Computed values

When a neutral Te monovacancy in ordered Hg₀.₁₂₅Cd₀.₈₇₅Te (F4̄3m) (Wyckoff 16e, x = 0.87, y = 0.87, z = 0.87, tellurium-rich growth conditions) is calculated with r2SCAN+rVV10 (remark: ends as Hg on Te's site beside a vacancy of Hg), the unrelaxed formation energy is 3.40 eV and the change of net moment is 0.0 μB.
We ran DFT-r2SCAN on a neutral Ga monovacancy in BaPt₂Ga₂ (P2₁/c) (Wyckoff 4e, x = 0.44, y = 0.65, z = 0.19, gallium-rich growth conditions) and found that its unrelaxed formation energy is 2.43 eV and its change of net moment is 0.0 μB.
When a neutral Al monovacancy in Al₁₁O₁₅N (P1) (1a site (0.76, 0.75, 0.74), Al-rich conditions) is calculated with DFT-r2SCAN, the unrelaxed formation energy is 12.09 eV and the change of net moment is 1 μB.
When a neutral Co vacancy in Co2Ga2Ge (P-3m1) (Co-rich) is calculated with DFT-r2SCAN, the unrelaxed formation energy is 0.37 eV and the change of net moment is 0.0 μB.